According to r2SCAN+U, PdTa12Mo11O48 [Fmm2] (remark: the magnetic order is undecided) has a magnetic moment per atom of 0.0 Bohr magnetons per atom. At the r²SCAN level, ErCuO2 [R-3m] shows an E_form of -2.6 eV per atom. According to a fit to the RPA's screening (on r2SCAN's bands), Na3AlTe3 [Cmce] has an inverse screening length μ of 1.06 Å⁻¹. At the r2SCAN+rVV10 level, KSr2Cr4P4 [I4mm, No. 107] shows a largest atom-resolved magnetic moment of 2.84 μ_B, a Js of 0.00 T, an unsigned degree of spin polarisation at EF of 0.00 % and an E(lowest non-FM order) − E(FM) of -136 meV per magnetic atom. At the r²SCAN level, Ti2Co2GeTe [I-42d] shows a theoretical density of 7.32 g/cm³, an E_compound − E_competing phases of -14 meV/atom and a crystal binding energy relative to isolated atoms of 4.79 eV per atom. According to r²SCAN, the (001) surface of Hf3Os2Sb2 [I4/mmm] has a surface energy per unit area of 0.1 J m-2. According to r2SCAN+rVV10, KPtGa4Ge2 [R-3m, No. 166] has a theoretical density of 6.31 g/cm³, an E_compound − E_competing phases of 62 meV/atom, a crystal binding energy relative to isolated atoms of 3.72 eV per atom and an electronic density of states at the Fermi level N(EF) of 0.29 per eV per atom. At the r²SCAN level, Na2LiYIn2S6 [C2/m] shows a shear modulus of 32 GPa and a Young modulus of 79 GPa. According to r2SCAN+rVV10, La3Sc2Sn3 [P63/mcm] has an average volume per atom of 29 Å^3/atom. At the r²SCAN level, TiNb4Si2Sb [C2/m] shows a theoretical density of 7.30 g/cm³, a crystal binding energy relative to isolated atoms of 5.95 eV per atom and an electronic density of states at the Fermi level N(EF) of 0.503 per eV per atom. At the r²SCAN level, PbAsO2Cl [P212121] shows a theoretical density of 5.80 g/cm³, an E_compound − E_competing phases of -3 meV/atom and a crystal binding energy relative to isolated atoms of 3.91 eV per atom. According to r²SCAN, the (10-10) surface of CaNi4Ga6 [P-6m2] (no spin) has a surface energy per unit area of 1.2 J m-2. At the r²SCAN level, oxygen in an interstitial position (O_{i}) in Nb3Bi [Pm-3n, No. 223] (remark: in a cell of 16 atoms) shows a single-atom oxygen binding energy in the host of 2.73 eV and a relaxation volume Ω_rel of an interstitial oxygen atom of 10.1 Å^3. At the r2SCAN+rVV10 level, RuTeS(001) surface [P2_1/c, No. 14] shows a surface energy per unit area of 1.0 J m-2. At the r2SCAN+rVV10 level, Mg(OH)Br [P3m1] shows a self-trapping energy of the hole polaron of 0.39 eV and an ε_STH − ε_VBM of 1.18 eV. According to r²SCAN, Co2GaGe [Fm-3m, No. 225] has a magnetic moment per atom of 0.4 Bohr magnetons per atom. At the r2SCANh level, W(AsO3)(AsO4) [C2, No. 5] shows an average volume per atom of 15 Å^3/atom. At the r²SCAN level, BeWO4(211) surface [Pm-3n, No. 223] shows a surface energy per unit area of 0.3 J m-2. At the RPBE level, TiRh3Ga2(0001) surface [P-3m1, No. 164] shows a RPBE Ead(CO) of -0.90 eV. At the r2SCAN+rVV10 level, Na12(CN2)5 [C2/m] shows a shear modulus of 13 GPa and a Young modulus of 35 GPa. At the r2SCAN+rVV10 level, Cu2GaAlTe4(100) surface [I-4, No. 82] shows a surface energy per unit area of 0.9 J m-2. At the PBEsol level, NaCu4Sb [F-43m] shows a magnetic moment per atom of 0.0 Bohr magnetons per atom. At the r²SCAN level, BaYPt2 [Pmmn] shows an average volume per atom of 26 Å^3/atom. According to HSE06, fluorite EuF2 (remark: the magnetic order is undecided) has a magnetic moment per atom of 0.0 Bohr magnetons per atom. At the r²SCAN level, Ac5Ni6Rh4B10C5(118) surface [I4/mmm, No. 139] (treated as non-magnetic) shows a surface energy per unit area of 1.3 J m-2. At the r²SCAN level, Ir2CuB2 [P-3m1, No. 164] shows an incompressibility of 219 GPa. At the r²SCAN level, Ni2PtS(001) surface [I4/mmm, No. 139] shows a work function φ of 5.4 eV. At the optB86b-vdW level, Ba2La2As3 [R-3m, No. 166] shows a theoretical density of 4.97 g/cm³, an E_compound − E_competing phases of 62 meV/atom and an electronic density of states at the Fermi level N(EF) of 0.36 per eV per atom. At the rev-vdW-DF2 level, NbMoSe [P4/nmm, No. 129] shows a magnetic moment per atom of 0.0 Bohr magnetons per atom. According to r2SCAN+rVV10, CsAl6O2N5 [I-42m, No. 121] has a theoretical density of 3.64 g/cm³ and a crystal binding energy relative to isolated atoms of 5.68 eV per atom. At the r2SCAN (on a learned potential's structures, which DFT didn't relax again where its forces were small, with any size correction from that potential's own relaxations) level, Na2O2 [I41/acd] (ion: H, by: interstitial, directions: 3) shows a 3D percolation barrier for interstitial H migration of 0.52 eV. At the r2SCAN+rVV10 level, Ag2SiAs2 [I-42d, No. 122] shows a calculated E_gap of 0.2 eV.